{"compound": "low-density a-InGaZnO4 model with ρ = 4.75 g·cm⁻³", "system": "Ga atom (bonded to 4 O; 2.33 Å from the defect) at interstitial H (charge -1; as a hydroxyl; nearest metals Ga at 2.3 Å, In at 2.6 Å, Zn at 3.0 Å, Ga at 3.1 Å and In at 3.1 Å)", "method": "DFT (r2SCAN)", "remark": "such values missed their lab check; a learned potential made the glass; metals trap two of the electrons, and in HSE06 such forms are almost never as stable as charge +1", "gallium-71 quadrupolar coupling C_Q [MHz]": 7.1, "asymmetry parameter η of the electric field gradient tensor": 0.61}